DFT results

r2SCAN+rVV10 predicts that Ni6 on θ-TaN(0001) terminated by a full NH layer in place of the next N (best structure from the search, no reaction with the substrate) (remark: this method missed its lab check; a lower flat form between the capping groups may have been missed; a much lower form may have been missed; a larger cell may hold a lower, longer shape; rests on an intact structure that is metastable against reacting with the surface; the program warned about an electronic state; the slab's magnetism may be an artefact; a cluster changed between flat and heaped in this method; an idealized termination) has an energy cost of dividing into two surface-bound clusters with 3 and 3 atoms of 1.06 eV.
rev-vdW-DF2 gives Ru_6/β-Si3N4(10-10), NH2 density 4.5 nm⁻², NH density 4.5 nm⁻² (best structure from the search, no reaction with the substrate) (remark: the same calculation in r2SCAN+rVV10 missed its lab check; rests on an intact structure that is metastable against reacting with the surface) an energy cost of dividing into two surface-bound clusters with 3 and 3 atoms of 6.08 eV.
PBEsol gives an adsorbed Cu6 cluster on the basal plane of monolayer 1T-SnS2 (best structure from the search, no reaction with the substrate) (remark: the same calculation in r2SCAN+rVV10 missed its lab check; a much lower form may have been missed; a larger cell may hold a lower, longer shape; rests on an intact structure that is metastable against reacting with the surface) an energy cost of dividing into two surface-bound clusters with 3 and 3 atoms of 1.67 eV.
r2SCAN+rVV10 predicts that W_6 cluster on the clean TiC(100) surface (best structure from the search, no reaction with the substrate) (remark: this method missed its lab check; rests on an intact structure that is metastable against reacting with the surface) has an energy cost of dividing into two surface-bound clusters with 3 and 3 atoms of 4.02 eV.
PBEsol gives 6 Pd atoms clustered on an α-cristobalite SiO2(101) surface having 4.9 single surface hydroxyls (one OH per Si) per nm² (best structure from the search, no reaction with the substrate) (remark: the same calculation in r2SCAN+rVV10 missed its lab check; may include a change of the surface itself; rests on an intact structure that is metastable against reacting with the surface) an energy cost of dividing into two surface-bound clusters with 3 and 3 atoms of 3.07 eV.
PBEsol predicts that a 6-atom Ru nanocluster on the CH3-capped Si(111) surface, one CH3 per top Si atom (best structure from the search, no reaction with the substrate) (remark: the same calculation in r2SCAN+rVV10 missed its lab check; rests on an intact structure that is metastable against reacting with the surface) has an energy cost of dividing into two surface-bound clusters with 3 and 3 atoms of 7.56 eV.
r2SCAN+rVV10 gives an adsorbed Cu6 cluster on the basal plane of monolayer 1T-PtSe2 (best structure from the search, no reaction with the substrate) (remark: this method missed its lab check; rests on an intact structure that is metastable against reacting with the surface) an energy cost of dividing into two surface-bound clusters with 3 and 3 atoms of 2.16 eV.
RPBE gives a 6-atom Ta cluster on bare TaC(100) (lowest form found, unreacted with the surface) (remark: the same calculation in r2SCAN+rVV10 missed its lab check; a larger cell may hold a lower, longer shape; rests on an intact structure that is metastable against reacting with the surface) an energy cost of dividing into two surface-bound clusters with 3 and 3 atoms of 3.67 eV.